First-principles data

Calculations on the La–Ta complex (La<sub>Zr</sub>–Ta<sub>Hf</sub>) in ordered Hf<sub>0.5</sub>Zr<sub>0.5</sub>O<sub>2</sub> in Pc, #7 (polar orthorhombic phase, Hf and Zr in alternate (001) planes, charge -1, spin 1/2, about C1 symmetry, nucleus: Zr with 7 O at 2.04 to 2.26 Å, 3.45 Å from the atom with the most spin) with DFT-HSE06 (remark: hardly checked against measurements for such a metal; the isotropic part is numerically unsure by about 3 MHz; the isotropic part lacks core polarization) yield an A(⁹¹Zr) principal value (smallest in magnitude) of -6.27 MHz, an A(⁹¹Zr) principal value (middle in magnitude) of -6.67 MHz and a largest-magnitude principal value of the ⁹¹Zr hyperfine tensor of -7.66 MHz.
Calculations on a substitutional Ru impurity at the Zr site in monoclinic ZrO<sub>2</sub> in P2<sub>1</sub>/c, #14 (charge -3, spin 1/2, about C1 symmetry, nucleus: Zr with 7 O at 2.01 to 2.30 Å and 1 Ru at 2.79 Å, 2.79 Å from the atom with the most spin) with DFT-HSE06 (remark: hardly checked against measurements for such a metal; this charge is never the stable one; the isotropic part is numerically unsure by about 3 MHz; the isotropic part lacks core polarization) yield an A(⁹¹Zr) principal value (smallest in magnitude) of 0.27 MHz, an A(⁹¹Zr) principal value (middle in magnitude) of 1.50 MHz and a largest-magnitude principal value of the ⁹¹Zr hyperfine tensor of 3.02 MHz.